First-principles data

## Heusler ScCu2Ga (space group Fm-3m), W substituting for Sc, 1 in 8
LDA (VWN) results
density of states within about 0.4 eV of the Fermi energy: 0.318 states/eV per atom

## BaMnCoP2 (space group I-4m2)
LDA results
density of states within about 0.4 eV of the Fermi energy: 0.596 states/eV per atom

## Ti2AlC MAX phase, scandium replacing titanium, 1 of 16 replaced
HSEsol results
density of states within about 0.4 eV of the Fermi energy: 0.286 states/eV per atom

## Nb3Ni (space group Pm-3n), neutral vacancy on the niobium sublattice, 32-atom supercell
BEEF-vdW results
density of states within about 0.4 eV of the Fermi energy: 1.099 states/eV per atom

## Ta2NbB6 (space group P-31m), lead replacing tantalum, 1 of 6 replaced
HISS results
density of states within about 0.4 eV of the Fermi energy: 0.268 states/eV per atom

## AgPd11Cu4B2 (space group Pm), close pair
HSE06 results
remark: doubtful: the cells may differ in a second way, such as a distortion that only some of them made, so their differences needn't come from the stated change
density of states within about 0.4 eV of the Fermi energy: 0.270 states/eV per atom

## Pt6Ga8Si (space group R-3), neutral vacancy on the platinum sublattice, 30-atom supercell
r2SCAN+SOC results
density of states within about 0.4 eV of the Fermi energy: 0.243 states/eV per atom

## L12 Pt3Ag (space group Pm-3m), yttrium replacing silver, doped with 25% yttrium
HSE06 results
density of states within about 0.4 eV of the Fermi energy: 0.661 states/eV per atom

## Co5NiAg2 (space group Cm), Pt substituting for Ag (next to 2 Ag and 11 Co), 1 in 6
HSE06 results
remark: doubtful: the cells may be in different spin or electronic states, so their differences needn't come from the stated change
density of states within about 0.4 eV of the Fermi energy: 0.270 states/eV per atom
near-EF spin polarization: -24.98 %
total spin magnetic moment of the cell: 32.52 μB
maximum local spin moment: 2.152 μB

## Ca2CoIn8 (space group P4/mmm)
BEEF-vdW results
density of states within about 0.4 eV of the Fermi energy: 0.484 states/eV per atom

## Sr2Al3 (space group Cmcm)
r²SCAN results
density of states within about 0.4 eV of the Fermi energy: 0.592 states/eV per atom

## Hf3Zr3VBi2 (space group P31m), tantalum replacing zirconium, 1 of 9 replaced
AM05 results
remark: doubtful: the cells may differ in a second way, such as a distortion that only some of them made, so their differences needn't come from the stated change
density of states within about 0.4 eV of the Fermi energy: 0.809 states/eV per atom

## MoSi2-type Au2Al (space group I4/mmm), Ga substituting for Al, 1 in 16
SOGGA11 results
density of states within about 0.4 eV of the Fermi energy: 0.244 states/eV per atom

## L21 Co2MnGa
SCAN+rVV10 results
density of states within about 0.4 eV of the Fermi energy: 0.748 states/eV per atom
near-EF spin polarization: 19.36 %
maximum local spin moment: 2.919 μB
expt.: ordered moment 3 μB (L21, for Mn)

## Hf3Cu6Ga5 (space group C2/m), neutral vacancy on the gallium sublattice (5-fold site), 28-atom supercell
HSE06 results
density of states within about 0.4 eV of the Fermi energy: 0.342 states/eV per atom

## ordered Mg0.5Zn0.5Ag (space group Fm-3m), gallium replacing magnesium, 1 of 8 replaced
HSE06 results
density of states within about 0.4 eV of the Fermi energy: 0.234 states/eV per atom

## VTa2C2 (space group Immm)
PBEsol results
density of states within about 0.4 eV of the Fermi energy: 0.466 states/eV per atom

## Fe2PtNi2 (space group P4mm), aluminum replacing nickel (site 1 of 4), doped with 25% aluminum
PBEsol results
remark: doubtful
density of states within about 0.4 eV of the Fermi energy: 0.996 states/eV per atom
near-EF spin polarization: -35.67 %
total spin magnetic moment of the cell: 11.89 μB
maximum local spin moment: 2.688 μB

## NbMo3Se6Te2 (space group P3m1), neutral Mo vacancy (site 2 of 3), 36-atom cell
HSE06 results
density of states within about 0.4 eV of the Fermi energy: 0.339 states/eV per atom

## YPtSi (space group Pnma), neutral yttrium interstitial, 24-atom supercell
PBEsol results
density of states within about 0.4 eV of the Fermi energy: 0.403 states/eV per atom

## Ti2ZrMoC4 (space group R3m), neutral C vacancy (next to 3 Mo and 3 Zr), 32-atom cell
BLYP results
remark: doubtful: the average over energy may be far from the value at the Fermi level itself, and can even change the other way
density of states within about 0.4 eV of the Fermi energy: 0.299 states/eV per atom

## LaIrRhSnP (space group P4/nmm)
HSE06 results
density of states within about 0.4 eV of the Fermi energy: 0.320 states/eV per atom

## Fe4Co3Pd (space group I4/mmm)
LDA results
density of states within about 0.4 eV of the Fermi energy: 1.055 states/eV per atom
near-EF spin polarization: -50.45 %
maximum local spin moment: 2.646 μB

## Zr2Ti3NbN6 (space group Pmm2), neutral Zr vacancy (site 2 of 2), 48-atom cell
PBEsol results
density of states within about 0.4 eV of the Fermi energy: 0.399 states/eV per atom